Simulation summary

Task: estimate the DFT-r2SCAN result for trigonal NaScSSe (P3m1, no. 156) (remark: without LO-TO splitting).
Answer: highest phonon wavenumber at q = 0 (without LO–TO splitting) 328 cm^-1

Task: estimate the MACE-MPA-0 (machine-learned potential) result for tetragonal MnGaGe (P4/nmm, no. 129) (uniaxially strained by -1.6% along [100]) (remark: without LO-TO splitting).
Answer: highest phonon wavenumber at q = 0 (without LO–TO splitting) 214 cm^-1

Task: estimate the DFT-PBEsol result for monoclinic Na₂Li₂PtO₄ (C2/m, no. 12) (remark: without LO-TO splitting).
Answer: highest phonon wavenumber at q = 0 (without LO–TO splitting) 585 cm^-1

Q: What does PET-OMAD-S+D3(BJ) (machine-learned potential) give for orthorhombic TeOF₂ (Pca2₁, no. 29) (remark: without LO-TO splitting)?
A: The highest phonon wavenumber at q = 0 (without LO–TO splitting) is 677 cm^-1.